First-principles data

When the first intermediate in the aqueous cleavage of the Si-N bond of Si(NH2)3-NHCH3 (a cluster model of SiCN) by acid hydrolysis with H3O⁺ (3 further explicit waters, etchant at 1 mol/L, associative path; at this point: adduct) is calculated with B3LYP-D4/C-PCM, the distance between the central Si and the leaving N is 1.970 Å, the Si–O bond distance (new bond) is 1.946 Å and the ∠(new ligand–central atom–leaving group) is 179 degrees.